DFT results

orthorhombic BiBa4AsO8 (space group Cmmm, orthorhombic) (ε_[100] = +1.5%, uniaxial) was studied in HISS+SOC, where its calculated Eg^dir equals 3.455 eV, its energy relative to the unstrained structure equals 1.583 meV/atom and its uniaxial stress (tension positive) equals 2.035 GPa.

Within PBEsol, tetragonal Li3SbSe4 (space group I-42m, tetragonal) (fixed Li3SbS4 cell) is found to have a calculated Eg^dir of 1.478 eV.

Within r2SCAN, trigonal Al2GaAsSb2 (space group P3m1, trigonal) (remark: doubtful: the gap is so narrow that the bands may be crossed or inverted) is found to have a calculated Eg^dir of 0.103 eV.

Within mTASK, monoclinic HgZnTeSe (space group Cm, monoclinic) is found to have a calculated Eg^dir of 0.800 eV.